DFT results

* monoclinic AlInTe3 (Cc): DD-r2SCANH with spin-orbit coupling DD-r2SCANH minimum direct gap minus fundamental gap 0.12 eV
* rhombohedral ZrAg2Br6 (R-3): DD-r2SCANH with spin-orbit coupling DD-r2SCANH minimum direct gap minus fundamental gap 0.09 eV
* tetragonal Mg2PBr (I-42d): DD-r2SCANH with spin-orbit coupling DD-r2SCANH minimum direct gap minus fundamental gap 0.18 eV
* orthorhombic PbO: DD-r2SCANH with spin-orbit coupling DD-r2SCANH minimum direct gap minus fundamental gap 0.32 eV
* ZnScON (P3m1): DD-r2SCANH with spin-orbit coupling DD-r2SCANH minimum direct gap minus fundamental gap 0.00 eV
* orthorhombic AuK2P (Cmcm): DD-r2SCANH with spin-orbit coupling DD-r2SCANH minimum direct gap minus fundamental gap 0.00 eV
* tetragonal SnBaCs2Te4 (I-42m): DD-r2SCANH with spin-orbit coupling DD-r2SCANH minimum direct gap minus fundamental gap 0.29 eV
* rhombohedral TeO3 (R-3c): DD-r2SCANH with spin-orbit coupling DD-r2SCANH minimum direct gap minus fundamental gap 0.01 eV
* orthorhombic TiPN3 (Pmc21): DD-r2SCANH DD-r2SCANH minimum direct gap minus fundamental gap 0.55 eV
* NaLi(N3)2 (C2/m): DD-r2SCANH DD-r2SCANH minimum direct gap minus fundamental gap 0.27 eV
* alpha-LiSiON: DD-r2SCANH DD-r2SCANH minimum direct gap minus fundamental gap 0.03 eV
* Li2GeTeO6 (R3): DD-r2SCANH with spin-orbit coupling DD-r2SCANH minimum direct gap minus fundamental gap 0.20 eV